MgNiIr (Imma) by r²SCAN -> net magnetic moment μ 0.02 μ_B/atom
La2Co2Ga2N (C2/m) by r²SCAN -> net magnetic moment μ 0.00 μ_B/atom
Fe7PtN2 (Fm-3m) by r²SCAN -> net magnetic moment μ 1.95 μ_B/atom
K4Cu3Cl10 (I4/mmm) by r²SCAN -> net magnetic moment μ 0.05 μ_B/atom
AcCr4Se8 (R-3m) by r2SCAN+rVV10 -> net magnetic moment μ 0.85 μ_B/atom
NbCrGe (Pnma) by r²SCAN -> net magnetic moment μ 0.00 μ_B/atom
C12H12CuN8 (P-1) by r2SCAN+rVV10 -> net magnetic moment μ 0.03 μ_B/atom
FeZn2 (Cmcm) by r²SCAN -> net magnetic moment μ 0.85 μ_B/atom